- RbAuO2 [C2/m]: TASK effective mass of electrons 1.25 m_0
- Ca3Sc4O9 [R3]: r2SCAN meta-GGA effective mass of electrons 2.07 m_0
- chalcopyrite ZnSiSb2: r2SCAN meta-GGA effective mass of electrons 0.16 m_0
- Sc3O4Br [P4/mmm]: r2SCAN meta-GGA effective mass of electrons 0.97 m_0
- Mg2Cd5STe6 [R3m]: DFT (PBEsol) effective mass of electrons 0.09 m_0
- Ag2CdHfS2Te2 [Fmm2]: HSE06 hybrid DFT (remark: doubtful) effective mass of electrons 0.69 m_0
- Mo2SSe2Te [R3m]: r2SCAN+D3(BJ) effective mass of electrons 0.63 m_0
- GaAl4Sb5 [I-4m2]: DFT (PBEsol) effective mass of electrons 0.12 m_0
- CdGa4P4Se [R3m]: r2SCAN+D3(BJ)-ATM (remark: doubtful) effective mass of electrons 0.18 m_0
- MgBe3O4 [P63mc]: r2SCAN meta-GGA effective mass of electrons 0.51 m_0
- Cs3RbAu2P2 [Pm]: r2SCAN+SOC effective mass of electrons 0.43 m_0
- AlPS2Se2 [C2]: r2SCAN+D3(BJ) effective mass of electrons 0.67 m_0